formula; space group; theory; calculated band gap [eV]
Mg2TiGeSe6; R3, No. 146; HSE12s; 0.5
K2Na2HgAs2; R-3m, No. 166; LAK; 1.1
Ca2Rh3Sb; R-3m, No. 166; HSE06 hybrid DFT; 0.0
ZrGa2Al; I-4m2, No. 119; SCAN; 0.0